orthorhombic C1 Cr2 N1 in Ama2, #40 was studied in TPSS (remark: doubtful: it includes the strain energy of another functional's geometry), where its relative energy vs. P-6m2 ordering equals 7.581 meV atom⁻¹.
monoclinic Al1 In1 Zr4 in Cm, #8 was studied in hybrid DFT (HSE06) (remark: doubtful: it includes the strain energy of another functional's geometry), where its relative energy vs. P-6m2 ordering equals -4.900 meV atom⁻¹.
orthorhombic Ag1 Li1 P2 Sr2 in Pmmn, #59 was studied in DFT (r2SCAN), where its relative energy vs. P-6m2 ordering equals -1.564 meV atom⁻¹.
Within AM05, trigonal As1 Hf1 Sb1 Zr1 in P3m1, #156 (remark: doubtful: it includes the strain energy of another functional's geometry) is found to have a relative energy vs. P-6m2 ordering of 1.161 meV atom⁻¹.
Within DFT-PBEsol, orthorhombic Ag1 Au1 In4 in Ama2, #40 (remark: doubtful: the cells may differ in a second way, such as a distortion that only some of them made, so their differences needn't come from the stated change) is found to have a relative energy vs. P-6m2 ordering of -7.508 meV atom⁻¹.
Within r2SCAN-L, HfNbCS in P-3m1 (remark: doubtful: it includes the strain energy of another functional's geometry) is found to have a relative energy vs. P-6m2 ordering of 1.759 meV atom⁻¹.
trigonal Hf1 Sn2 Ti3 in P-3m1, #164 (P-3m1 chemical order, 57% hetero-pairs) was studied in DFT-PBEsol, where its relative energy vs. P-6m2 ordering equals -80.33 meV atom⁻¹.
hexagonal Na2 S4 Ta1 V1 in P-6, #174 was studied in AM05 (remark: doubtful: it includes the strain energy of another functional's geometry), where its relative energy vs. P-6m2 ordering equals -2.905 meV atom⁻¹.
Within SCAN+rVV10, hexagonal La2 Ni1 Pd1 Pt8 in P63/mmc, #194 (remark: doubtful: it includes the strain energy of another functional's geometry) is found to have a relative energy vs. P-6m2 ordering of -0.198 meV atom⁻¹.
Within hybrid DFT (HSE06), hexagonal Al1 Ga1 Mg4 Pd2 in P-6, #174 (remark: doubtful: it includes the strain energy of another functional's geometry) is found to have a relative energy vs. P-6m2 ordering of -1.545 meV atom⁻¹.
Within DFT-PBEsol, orthorhombic Ag1 As2 Au1 Ca2 in Pmmn, #59 is found to have a relative energy vs. P-6m2 ordering of 1.734 meV atom⁻¹.
Within RPA@r2SCAN, hexagonal Bi1 In2 Ni3 in P6/mmm, #191 (P6/mmm chemical order, 67% hetero-pairs) (remark: doubtful: a label or description may not fit the structure that was computed) is found to have a relative energy vs. P-6m2 ordering of 38.70 meV atom⁻¹.